First-principles data

With DFT-r2SCAN, we obtain for VMnFe4Si2 (space group R-3m) a calculated electronic band gap of 0.00 eV.

Calculations on Ba3Cd2As4 (space group C2/m) with r2SCAN+rVV10 yield a N(E_F) of 0.084 per eV per atom.